First-principles data

Ag$_2$BaS$_3$SeSi [Cmm2] was studied in r2SCAN, where its mean electron effective mass equals 0.24 electron masses.
Within rVV10, C$_8$H$_8$OS$_2$ [P-1] (remark: doubtful) is found to have a mean electron effective mass of 4.03 electron masses.
CGe$_9$ [I-4] was studied in PBEsol, where its mean electron effective mass equals 0.02 electron masses.
Within r2SCAN, CaCs$_2$Mn$_2$Te$_4$ [C2/m] (+1.6% biaxial strain parallel to (010)) (remark: doubtful) is found to have a mean electron effective mass of 3.32 electron masses.
As$_3$Be$_4$Cs [P4/mmm] was studied in PBEsol, where its mean electron effective mass equals 0.35 electron masses.
AsGa$_2$InP$_2$ [Pmm2] was studied in PBEsol, where its mean electron effective mass equals 0.06 electron masses.
Mg$_2$O$_6$SbY [R3] was studied in LDA, where its mean electron effective mass equals 0.45 electron masses.
C$_{10}$H$_4$N$_2$S$_2$ [P2$_1$/c] (+2% biaxial strain parallel to (010)) was studied in HSE06+D3(BJ), where its mean electron effective mass equals 2.40 electron masses.
Within mTASK, delafossite AlCuO$_2$ [R-3m] (-2% uniaxial deformation along [0001]) is found to have a mean electron effective mass of 0.76 electron masses.
CCdN$_2$ [R-3m] (-2.4% biaxial strain in (0001), no Poisson relaxation) was studied in vdW-DF3-opt1, where its mean electron effective mass equals 0.71 electron masses.
Within PBEsol, AlCuTe$_2$ [I-42d] (-1.5% biaxial strain parallel to (001)) is found to have a mean electron effective mass of 0.11 electron masses.
Within HSE06, CsZnF3 [Pm-3m] is found to have a mean electron effective mass of 0.41 electron masses.
Within LDA, α-OPb (-1% uniaxial deformation along [100]) is found to have a mean electron effective mass of 0.30 electron masses.
Al$_2$O$_6$Te [P-31m] (+3% biaxial strain parallel to (11-20)) was studied in SCAN, where its mean electron effective mass equals 0.31 electron masses.
Li$_2$NaO$_6$Rh$_3$ [R-3] was studied in HSE06, where its mean electron effective mass equals 0.78 electron masses.
Within LAK, Ca3HfTiO7 [I4mm] is found to have a mean electron effective mass of 0.75 electron masses.
Within r2SCAN, LaMnO$_6$Sb [P312] (at 3 GPa) is found to have a mean electron effective mass of 1.34 electron masses.
HI$_2$Y [P6$_3$/mmc] was studied in rev-vdW-DF2+SOC, where its mean electron effective mass equals 0.71 electron masses.
InLaS$_2$ [R-3m] (at 0.5 GPa) was studied in HSE06, where its mean electron effective mass equals 1.04 electron masses.
O$_8$W$_2$Zr [P-3m1] was studied in r²SCAN+D3(BJ) (remark: doubtful: it relaxed to a cell whose proportions differ from the given one's by over 8%), where its mean electron effective mass equals 0.81 electron masses.
Within r2SCAN, GeSe$_2$ [I-42d] (at 6 GPa) is found to have a mean electron effective mass of 0.38 electron masses.
O$_2$Te [C2/c] was studied in rev-vdW-DF2, where its mean electron effective mass equals 0.46 electron masses.
Ba$_2$O$_9$SrTiZr$_2$ [P-3m1] (in the Ba$_2$SrZr$_2$PbO$_9$ lattice) was studied in SCAN, where its mean electron effective mass equals 0.74 electron masses.
Within HSE06+D3, Cl$_6$PtSr [R-3m] (in the SrPtBr$_6$ lattice) (remark: doubtful) is found to have a mean electron effective mass of 0.69 electron masses.